First-principles data

According to r²SCAN+SOC, rhombohedral GaZn₃Y₂La₂ [R3m] (remark: doubtful: it includes the strain energy of another functional's geometry) has a formation energy per atom of -0.4 eV/atom.
According to HSE06+D3(BJ), a 2D form of tetragonal titanium monotelluride [P4/nmm] (2 layers) has a DOS near E_F (about ±0.2 eV) of 0.514 states/eV per atom.
According to hybrid DFT (HSE06), the (11-20) surface of Ni7Cu2 [P-31m] (6.4 Å film) (remark: doubtful: the cells may be in different spin or electronic states, so their differences needn't come from the stated change) has a magnetization M of 0.7 μB per atom.
According to DFT (r2SCAN), the Sb_Si defect in pyrite-type SiN₂ (1 in 8) has a lattice parameter a of 4.551 Å, a mean distance between the dopant and its 6 nearest neighbours of 2.145 Å and a change in average atomic volume of 7.600 %.